Within hybrid DFT (HSE06), As on O's site in alpha-Al2O3 [R-3c] (charge 0, spin 1/2, about C2 symmetry, nucleus: Al with 5 O at 1.78 to 2.18 Å, 2.28 Å from the atom with the most spin, mean of 2 alike) (remark: the isotropic part lacks core polarization) is found to have an aluminum-27 A-tensor principal value closest to zero of 62.7 MHz, an intermediate-magnitude principal component of A(²⁷Al) of 62.9 MHz and a largest-magnitude principal value of the ²⁷Al hyperfine tensor of 82.9 MHz.